DFT results

At the DD-r2SCANH with spin-orbit coupling level, Mg$_{3}$Nb$_{6}$O$_{11}$ [P$\bar{3}$m1, No. 164] shows an E$_{g}$^dir − E$_{g}$ (DD-r2SCANH) of 0.50 eV.
According to r²SCAN, YMnBi$_{2}$ [P4/nmm, No. 129] has a modulus of rigidity (G) of 34 GPa and a Young's modulus of 85 GPa.
At the r²SCAN level, HfTi$_{7}$N$_{8}$ [Fm$\bar{3}$m, No. 225] shows a volumetric mass density of 6.64 g/cm^3, an E$_{compound}$ − E$_{competing}$ phases of 19 meV/atom, an energy of cohesion of 6.76 eV per atom and a DOS at the Fermi level of 0.43 per eV per atom.
At the r2SCAN+rVV10 level, SrBi$_{2}$O$_{4}$ [Pnma, No. 62] shows a magnetic moment of 0.0 μ_B/atom.
Experiment gives BN (cubic (c-BN), F-43m) a shear modulus of 405 GPa. Experiment gives BN (α, P63/mmc) a Young's modulus of 33.73 GPa (ceramic, 298 K, hot-pressed, perpendicular to pressing direction). At the r²SCAN level, rhombohedral BN shows a modulus of rigidity (G) of 93 GPa and a Young's modulus of 226 GPa.
According to r2SCAN+rVV10, CdGa$_{2}$Se$_{4}$ [R3, No. 146] has a ΔH$_{f}$ of -0.7 eV per atom.
At the HSE06 level, La$_{6}$Mg$_{5}$Be$_{7}$P$_{6}$N$_{24}$ [P1, No. 1] shows a calculated E$_{g}$ (direct) of 3.87 eV, a calculated band gap including spin-orbit coupling of 3.86 eV, a volumetric mass density of 4.74 g/cm^3 and an E$_{compound}$ − E$_{competing}$ phases of 26 meV/atom.
According to r²SCAN, a (112)-oriented Ta$_{3}$B$_{4}$ surface [Immm, No. 71] has a surface formation energy of 2.8 J/m².